{"compound": "reaction SiH4* → SiH3* + H* on Si-terminated CoSi2(111) precovered with 1.8 PF3 per nm²", "system": "surface cell area 1.12 nm²", "method": "rev-vdW-DF2", "remark": "this method missed its lab check on clean surfaces' barriers", "transition-state energy relative to the adsorbed reactant [eV]": 0.54, "reverse activation energy relative to the separately adsorbed products [eV]": 1.39, "transition-state energy relative to the gas-phase reactant [eV]": 0.29}
{"compound": "cleavage of fluorine from surface-bound AlCl2F, with AlCl2 and F both staying adsorbed, on NiAl(100) terminated by aluminum", "method": "r²SCAN+rVV10//rev-vdW-DF2", "remark": "the same calculation in rev-vdW-DF2 missed its lab check", "transition-state energy relative to the adsorbed reactant [eV]": 0.61, "transition-state energy relative to the gas-phase reactant [eV]": -2.38}
{"compound": "the reaction RhCl3* → RhCl2* + Cl* on Rh(111) precovered with 7.0 CH3 per nm²", "system": "1.01 nm² cell", "method": "optB88-vdW//rev-vdW-DF2", "remark": "the same calculation in rev-vdW-DF2 missed its lab check on clean surfaces' barriers; the saddle has no imaginary mode on a rigid slab", "transition-state energy relative to the adsorbed reactant [eV]": 0.58, "transition-state energy relative to the gas-phase reactant [eV]": -3.14}
{"compound": "reaction Ru(PhEt)(chd)* → Ru(PhEt)* + chd* on Ru(10-15) precovered with 1.2 PhEt per nm²", "system": "1.69 nm² cell, PhEt: ethylbenzene, chd: 1,3-cyclohexadiene", "method": "optB88-vdW//rev-vdW-DF2", "remark": "the same calculation in rev-vdW-DF2 missed its lab check on clean surfaces' barriers; an adsorbate's ring lies on the surface, and has nearly left its metal; close to its periodic image, so may depend on the cell's size", "transition-state energy relative to the adsorbed reactant [eV]": 0.50}
{"compound": "reaction Ir(MeCp)(cod)* → Ir(cod)* + (MeCp)* on Ir(111) precovered with 5.0 O per nm²", "system": "1.61 nm² cell, cod: 1,5-cyclooctadiene", "method": "r²SCAN+rVV10//rev-vdW-DF2", "remark": "the same calculation in rev-vdW-DF2 missed its lab check on clean surfaces' barriers; the barrier may be too high, as the path starts above the reactants' lowest state; the saddle is mainly another motion than the bond's breaking", "transition-state energy relative to the adsorbed reactant [eV]": 0.99}
{"compound": "loss of one H atom from adsorbed CH3CH2OH to the Mo(110) surface, leaving CH2CH2OH* and H*, at a PF3 precoverage of 3.6 per nm²", "system": "surface cell area 1.12 nm²", "method": "r²SCAN+rVV10//rev-vdW-DF2", "remark": "the same calculation in rev-vdW-DF2 missed its lab check on clean surfaces' barriers", "transition-state energy relative to the adsorbed reactant [eV]": 0.55, "reverse activation energy relative to the separately adsorbed products [eV]": 1.27, "change in apparent activation energy relative to the clean surface, both measured from the gas phase [eV]": -0.29}
{"compound": "the reaction Ni(dmap)2* → Ni(CH3N(CH3)CH2C(CH3)O)(dmap)* + H* on Ni/Si-terminated NiSi(111) precovered with 1.3 dmap per nm²", "system": "1.54 nm² cell, dmap: 1-dimethylamino-2-propoxide", "method": "optB88-vdW//rev-vdW-DF2", "remark": "the same calculation in rev-vdW-DF2 missed its lab check on clean surfaces' barriers; the barrier may be far too high, as the path may not begin at the reactant's lowest pose", "transition-state energy relative to the adsorbed reactant [eV]": 2.30, "transition-state energy relative to the gas-phase reactant [eV]": -2.37}
{"compound": "the reaction Ti(CH3)Cl3* → TiCl3* + CH3* on Si-terminated C54-TiSi2(111) precovered with 5.9 I per nm²", "system": "1.36 nm² cell", "method": "r²SCAN+rVV10//rev-vdW-DF2", "remark": "the same calculation in rev-vdW-DF2 missed its lab check on clean surfaces' barriers; an adsorbed state may be short-lived; the layer has a lower arrangement that the search missed; only an estimate, as no saddle converged", "transition-state energy relative to the adsorbed reactant [eV]": 0.48}
{"compound": "the reaction C6H6* → cyclo[CCHCHCHCHCH]* + H* on Mo/Si-terminated tetragonal MoSi2(110)", "method": "rev-vdW-DF2", "remark": "this method missed its lab check", "transition-state energy relative to the adsorbed reactant [eV]": 0.72, "transition-state energy relative to the gas-phase reactant [eV]": -0.05}
{"compound": "the reaction Hf(NH3)I4* → Hf(NH2)(HI)I3* on Hf/N-terminated HfN(100)", "method": "r²SCAN+rVV10//rev-vdW-DF2", "remark": "the same calculation in rev-vdW-DF2 missed its lab check", "transition-state energy relative to the adsorbed reactant [eV]": 1.67}
{"compound": "reaction AlCl* → Al* + Cl* on Al/Cu-terminated θ-CuAl2(101)", "method": "RPBE//rev-vdW-DF2", "transition-state energy relative to the adsorbed reactant [eV]": 0.57, "transition-state energy relative to the gas-phase reactant [eV]": -1.12}